| Compound | Space group | Functional | Result |
|---|---|---|---|
| CaYMg2Au4 | P4/mmm, #123 | r2SCAN meta-GGA | D(E_F) with spin-orbit interaction 0.46 per eV per atom |
| YIrSb | Pnma, #62 | r2SCAN meta-GGA | D(E_F) with spin-orbit interaction 0.44 per eV per atom |
| Ca2GaSbP | P21/m, #11 | r2SCAN+rVV10 | D(E_F) with spin-orbit interaction 0.38 per eV per atom |
| Ti8ZnBi2 | C2/m, #12 | r2SCAN meta-GGA | D(E_F) with spin-orbit interaction 0.54 per eV per atom |
| HfRhIrZn | F-43m, #216 | r2SCAN meta-GGA | D(E_F) with spin-orbit interaction 0.12 per eV per atom; binding energy per atom relative to free atoms (SOC included) 5.64 eV/atom |
| Cs2Cu2PuO6 | C2/m, #12 | r2SCAN+U | D(E_F) with spin-orbit interaction 0.05 per eV per atom |
| Ca6Sb3O2 | I4/mmm | r2SCAN+rVV10 | D(E_F) with spin-orbit interaction 0.39 per eV per atom |
| Y2FeSn4 | Amm2 | r2SCAN meta-GGA | D(E_F) with spin-orbit interaction 0.43 per eV per atom |
| TiCoIrIn | F-43m, #216 | r2SCAN meta-GGA | D(E_F) with spin-orbit interaction 0.34 per eV per atom |
| V12AlSn3 | Pmmm | r2SCAN meta-GGA | D(E_F) with spin-orbit interaction 0.65 per eV per atom |
| SrBi2As2 | R-3m, #166 | r2SCAN+rVV10 | D(E_F) with spin-orbit interaction 0.32 per eV per atom |
| Ni2PdPt | P4/mmm, #123 | r2SCAN meta-GGA | D(E_F) with spin-orbit interaction 1.22 per eV per atom |
| Ca2NiAu3Al4 | P-4m2, #115 | r2SCAN meta-GGA | D(E_F) with spin-orbit interaction 0.47 per eV per atom |
| MgRuIrSb | F-43m, #216 | r2SCAN meta-GGA | D(E_F) with spin-orbit interaction 0.33 per eV per atom |
| Ag2IrBr6 | P-31m, #162 | r2SCAN+rVV10 | D(E_F) with spin-orbit interaction 0.90 per eV per atom |
| TiCu4Sn | F-43m, #216 | r2SCAN meta-GGA | D(E_F) with spin-orbit interaction 0.37 per eV per atom |
| Hf2CS | R3m, #160 | r2SCAN meta-GGA | D(E_F) with spin-orbit interaction 0.07 per eV per atom; binding energy per atom relative to free atoms (SOC included) 7.12 eV/atom |
| Pd6AuSb2 | C2/m, #12 | r2SCAN meta-GGA | D(E_F) with spin-orbit interaction 0.43 per eV per atom |
| elemental mercury | R-3m, #166 | r2SCAN meta-GGA | D(E_F) with spin-orbit interaction 0.30 per eV per atom |
| Ba6AuAs2 | C2/m | r2SCAN+rVV10 | D(E_F) with spin-orbit interaction 0.43 per eV per atom |
| FeMo2Te4 | P1, #1 | r2SCAN+rVV10 | D(E_F) with spin-orbit interaction 0.26 per eV per atom |
| CoNi4Ir | P-1 | r2SCAN meta-GGA | D(E_F) with spin-orbit interaction 0.84 per eV per atom; binding energy per atom relative to free atoms (SOC included) 4.88 eV/atom |
| Y12Fe6Sb | Im-3, #204 | r2SCAN meta-GGA | D(E_F) with spin-orbit interaction 0.90 per eV per atom |
| Ca2Pt6Sb | C2/m | r2SCAN meta-GGA | D(E_F) with spin-orbit interaction 0.54 per eV per atom |
| PtSc6Se5 | C2/m, #12 | r2SCAN meta-GGA | D(E_F) with spin-orbit interaction 0.27 per eV per atom |
| HfTi3Sb2 | Pmc21 | r2SCAN meta-GGA | D(E_F) with spin-orbit interaction 0.68 per eV per atom |
| Ba6PtCuAu2 | R3, #146 | r2SCAN meta-GGA | D(E_F) with spin-orbit interaction 0.65 per eV per atom |
| Pt2AuZn6 | C2/m, #12 | r2SCAN meta-GGA | D(E_F) with spin-orbit interaction 0.24 per eV per atom |
| Gd2IrAl4Ge2 | I4/mmm, #139 | r2SCAN meta-GGA | D(E_F) with spin-orbit interaction 0.21 per eV per atom |
| Ta5Mo2 | C2/m, #12 | r2SCAN meta-GGA | D(E_F) with spin-orbit interaction 0.82 per eV per atom |
| La2Pt4In3Si | P-4m2, #115 | r2SCAN meta-GGA | D(E_F) with spin-orbit interaction 0.57 per eV per atom |
| Pd14AuAl | Amm2 | r2SCAN meta-GGA | D(E_F) with spin-orbit interaction 1.22 per eV per atom |